Computed values

With r2SCAN+rVV10, we obtain for the etch step (*O)3Si(OH) + HF(g) + NH3(g) → (*O)2SiF(OH) + *OH + NH3(g) (HF breaking the Si-O back bond, with NH3 as the proton's relay) on SiO₂(101) (α-cristobalite) with a surface hydroxyl density of 4.9 nm⁻² in the form of single silanols (1.63 nm² surface cell) (remark: the saddle covers only a later part of the step) a Si-F separation at the saddle point (bond formed in the reaction) of 1.59 Å, a N-H separation at the saddle point (bond formed in the reaction) of 1.02 Å, an O-H separation at the saddle point (bond formed in the reaction) of 1.04 Å, an interatomic F-H distance in the activated complex (bond cleaved by the reaction) of 3.40 Å, an interatomic N-H distance in the activated complex (bond cleaved by the reaction) of 1.58 Å and an interatomic Si-O distance in the activated complex (bond cleaved by the reaction) of 2.32 Å.